compound, system, functional, remark, result
clean TiN(100), "reaction Ru(tmm)(CO)3 → Ru(tmm)(CO)2* + CO* (Ru(tmm)(CO)3 = tricarbonyl(trimethylenemethane)ruthenium) at a full inhibitor layer of benzotriazole (bound by benzotriazole → C6H4N3* + ½ H2; 5.0 per nm²), 10 Pa gas pressure, 1.78 nm² cell", transition-state theory on r²SCAN+rVV10, "not checked against measurements; a surface atom is drawn up, over an unknown barrier; from a constrained structure, not a true saddle; its electronic state is in doubt; with estimated vibrations", Arrhenius activation energy of the reaction from the adsorbed state (250 °C) 5.93 eV; log10 of the prefactor of the reaction from the adsorbed state in s⁻¹ (250 °C) 11.3; log10 of the rate constant of the reaction from the adsorbed state in s⁻¹ (250 °C) -45.8; log10 of the reaction probability per collision (250 °C) -60.6
β-Si₃N₄(0001) with 6.0 OH/nm² and 6.0 NH/nm², "reaction O-H* + MoOF4 → O-MoOF3* + HF, 10 Pa gas pressure, 1.50 nm² cell", transition-state theory on optB88-vdW//r²SCAN+rVV10, "r2SCAN+rVV10 missed its lab check on sticking probabilities; from a constrained structure, not a true saddle; includes a surface proton's move; the slab has a lower form; with estimated vibrations", Arrhenius activation energy of the reaction from the adsorbed state (250 °C) 1.14 eV; log10 of the rate constant of the reaction from the adsorbed state in s⁻¹ (250 °C) 2.2
bare copper(111), "reaction Ru(EtCp)2 → C14H17Ru* + H* (by C-H scission; Ru(EtCp)2 = bis(ethylcyclopentadienyl)ruthenium) at a full inhibitor layer of hexafluoroacetylacetone (enol) (bound by Hhfac → C5HO2F6* + ½ H2; 2.7 per nm²), less one molecule per cell,, 10 Pa gas pressure, 1.48 nm² cell", transition-state theory on rev-vdW-DF2//r²SCAN+rVV10, "not checked against measurements; an unconfirmed saddle; the inhibitors move aside, over an unknown barrier; with estimated vibrations", Arrhenius activation energy of the reaction from the adsorbed state (250 °C) 1.60 eV; log10 of the rate constant of the reaction from the adsorbed state in s⁻¹ (250 °C) -1.5; log10 of the reverse rate constant in s⁻¹ (250 °C) 3.3; log10 of the reaction probability per collision (250 °C) -10.3
α-cristobalite SiO₂(101) (Si-H coverage 4.9 nm⁻²), "reaction Si-H* + BuSH → Si-SBu* + H2 (BuSH = butanethiol), 10 Pa gas pressure, 1.63 nm² cell", transition-state theory on rev-vdW-DF2//r²SCAN+rVV10, this method missed its lab check on sticking probabilities, Arrhenius activation energy of the reaction from the adsorbed state (250 °C) 1.83 eV; log10 of the rate constant of the reaction from the adsorbed state in s⁻¹ (250 °C) -6.0; log10 of the reverse rate constant in s⁻¹ (250 °C) -13.6; log10 of the reaction probability per collision (250 °C) -20.0
bare ruthenium(0001), "reaction HfCp(NMe2)3 → C11H22HfN3* + H* (by C-H scission; HfCp(NMe2)3 = (cyclopentadienyl)tris(dimethylamido)hafnium) at a full inhibitor layer of butanal (bound by butanal → C4H7O* + ½ H2; 3.8 per nm²), less one molecule per cell,, 10 Pa gas pressure, 1.57 nm² cell", transition-state theory on optB88-vdW//r²SCAN+rVV10, not checked against measurements; with estimated vibrations, Arrhenius activation energy of the reaction from the adsorbed state (250 °C) 0.43 eV; log10 of the rate constant of the reaction from the adsorbed state in s⁻¹ (250 °C) 4.2; log10 of the reverse rate constant in s⁻¹ (250 °C) 9.5; log10 of the reaction probability per collision (250 °C) -5.0
bare W(110), "reaction Mo(MeCp)(CO)2(NO) → O* + C8H7MoNO2* (Mo(MeCp)(CO)2(NO) = dicarbonyl(methylcyclopentadienyl)(nitrosyl)molybdenum) at a full inhibitor layer of acetic acid (bound by AcOH → C2H3O2* + ½ H2; 7.4 per nm²), less one molecule per cell,, 1.48 nm² cell, gas at 10 Pa", transition-state theory on optB88-vdW//r²SCAN+rVV10, not checked against measurements; with estimated vibrations, Arrhenius activation energy of the reaction from the adsorbed state (250 °C) 1.58 eV; log10 of the rate constant of the reaction from the adsorbed state in s⁻¹ (250 °C) -6.4; log10 of the reaction probability per collision (250 °C) -19.4
amorphous HfO₂ with 6.7×10¹⁴ OH/cm², "reaction [C5H7O2]* + Ru(tmm)(CO)3 → [C5H7O2]Ru(tmm)(CO)2* + CO (Ru(tmm)(CO)3 = tricarbonyl(trimethylenemethane)ruthenium) at a full inhibitor layer of acetylacetone (enol) (bound by Hacac + OH* → C5H7O2* + H2O; 3.3 per nm²), less one molecule per cell,, 10 Pa gas pressure, 1.19 nm² cell", transition-state theory on r²SCAN+rVV10, not checked against measurements; an unconfirmed saddle; one patch of a glass that a learned potential made; with estimated vibrations, Arrhenius activation energy of the reaction from the adsorbed state (250 °C) 2.13 eV; log10 of the prefactor of the reaction from the adsorbed state in s⁻¹ (250 °C) 13.2; log10 of the rate constant of the reaction from the adsorbed state in s⁻¹ (250 °C) -7.4; log10 of the reverse rate constant in s⁻¹ (250 °C) 4.9; log10 of the reaction probability per collision (250 °C) -21.0
amorphous Al2O3 with 7.2 F per nm², "reaction MoF6 → MoF5* + F*, 1.11 nm² cell, gas at 10 Pa", transition-state theory on ωB97M-V//r²SCAN+rVV10, "r2SCAN+rVV10 missed its lab check on sticking probabilities; a lower, reacted state exists; includes a rearrangement of the surface; one patch of a glass that a learned potential made; the slab has a lower form", "Arrhenius activation energy of the reaction from the adsorbed state (250 °C) 0.09 eV; log10 of the rate constant of the reaction from the adsorbed state in s⁻¹ (250 °C) 12.8; log10 of the forward rate per site in s⁻¹, ignoring the reverse reaction (250 °C) 4.2"
Si(100)-(2×1) surface with one OH and one H per dimer and all OH groups aligned on one side of the row, "reaction Mo(CO)6 → Mo(CO)5* + CO, 10 Pa gas pressure, 1.18 nm² cell", transition-state theory on rev-vdW-DF2//r²SCAN+rVV10, this method missed its lab check on sticking probabilities, Arrhenius activation energy of the reaction from the adsorbed state (250 °C) 1.27 eV; log10 of the rate constant of the reaction from the adsorbed state in s⁻¹ (250 °C) 0.6; log10 of the reverse rate constant in s⁻¹ (250 °C) 8.8; log10 of the reaction probability per collision (250 °C) -13.6